Simulation summary

[r²SCAN] Cu1 Ge24 P6 Si32 Ta1 (P1): density = 3.81 g/cm³, energy above competing phases = 119 meV/atom, cohesive energy = 4.24 eV/atom
[r²SCAN] In1 Sn3 Y2 (Cmmm): density = 6.94 g/cm³, energy above competing phases = 19 meV/atom, cohesive energy = 4.02 eV/atom, states at Fermi level = 0.42 per eV per atom
[r²SCAN] Rh1 Sb1 Se1 (P213): density = 8.36 g/cm³, energy above competing phases = -126 meV/atom, cohesive energy = 4.13 eV/atom; vs experiment: density 8.56 g/cm³ (pyrite type, 298 K, ordered, X-ray density)
[HSEsol] PbGe26Te27 (Fm-3m): density = 6.57 g/cm³, energy above competing phases = 35 meV/atom
[r²SCAN] Au1 Ba2 Pt1 (Amm2): density = 8.78 g/cm³, energy above competing phases = 14 meV/atom, cohesive energy = 4.12 eV/atom, states at Fermi level = 0.54 per eV per atom
[r2SCAN+D4] Cu1 Rh2 (P-3m1): density = 11.47 g/cm³, energy above competing phases = 53 meV/atom, states at Fermi level = 0.98 per eV per atom
[r²SCAN] Al3 Ni2 Y1 (P6/mmm): density = 5.07 g/cm³, energy above competing phases = -7 meV/atom, cohesive energy = 4.72 eV/atom, states at Fermi level = 0.36 per eV per atom
[r2SCAN+rVV10] Ga2 O7 Si2 (P21/c): density = 4.29 g/cm³, energy above competing phases = 28 meV/atom, cohesive energy = 5.85 eV/atom
[r²SCAN] As7 C8 Si1 Ti16 (P-6m2): density = 5.56 g/cm³, energy above competing phases = 27 meV/atom, cohesive energy = 6.00 eV/atom, states at Fermi level = 0.53 per eV per atom
[r²SCAN] Bi2 Mg2 Sr1 (P-3m1): density = 5.73 g/cm³, energy above competing phases = -107 meV/atom, cohesive energy = 2.72 eV/atom
[r²SCAN] Mg2 O12 Zr5 (P-1): density = 5.20 g/cm³, energy above competing phases = 44 meV/atom, cohesive energy = 7.01 eV/atom
[r²SCAN] BiGaO3 (Pcca): density = 7.80 g/cm³, energy above competing phases = 16 meV/atom, cohesive energy = 4.41 eV/atom